DFT results

We ran transition-state theory on HSE06-D3(BJ)//r²SCAN+rVV10 on the reaction O-[C8H11O2Si]* + HfCl4 → O-HfCl3* + [C8H11O2Si]Cl at a full inhibitor layer of trimethoxy(phenyl)silane (bound by SiPh(OMe)3 + H* → SiC8H11O2* + CH4O; 2.1 per nm²) on amorphous SiO2 with 4.1 OH per nm² (1.45 nm² cell, gas at 10 Pa) (remark: not checked against measurements; one patch of a glass that a learned potential made; the slab has a lower form; with estimated vibrations) and found that its log10 of the net turnover frequency in s⁻¹ at 150 °C, neglecting competing reactions is -18.4, its log10 of the net turnover frequency in s⁻¹ at 250 °C, neglecting competing reactions is -13.5 and its log10 of the net turnover frequency in s⁻¹ at 350 °C, neglecting competing reactions is -11.6.